Computed values

## Ge_W in a-WSi2, avg. over sites
r2SCAN meta-GGA results
remark: not checked against measurements; a learned potential made the glass; other atoms move most in some hops; some hops differ from the host atom's; only 2 sites gave a value; sites were chosen for an easy hop of the host's atom
excess activation energy of vacancy-mediated hopping over W's own (hop barrier difference less vacancy binding): -1.59 eV

## substitutional V on the W site in amorphous W36Si14N50, avg. over sites
PBEsol on r2SCAN geometries results
remark: not checked against measurements; a learned potential made the glass; some hops don't start from their lowest state; some hops differ from the host atom's; sites were chosen for an easy hop of the host's atom
excess activation energy of vacancy-mediated hopping over W's own (hop barrier difference less vacancy binding): -0.13 eV

## Ge_W in a-W39Si23N38, avg. over sites
RPBE on r2SCAN geometries results
remark: not checked against measurements; a learned potential made the glass; other atoms move most in some hops; some hops don't start from their lowest state; some hops end in hardly any well; some hops differ from the host atom's; sites were chosen for an easy hop of the host's atom
excess activation energy of vacancy-mediated hopping over W's own (hop barrier difference less vacancy binding): -1.10 eV